compound & space group & case & observed & method & remark & result \\
\hline
BiSb3Se3Te3 & Cm, no. 8 & neutral antimony vacancy (VSb) (site 2 of 3), 30-atom simulation cell, with respect to the elemental phases & - & LDA & doubtful: it includes the strain energy of another functional's geometry & formation energy 2.67 eV \\
cristobalite silica(1 0 0) slab & P41212, no. 92 & 10.0 Å thick film & SiO2 (amorphous): ionisation energy = 9.4 eV & PBEsol & - & ionization energy 7.52 eV \\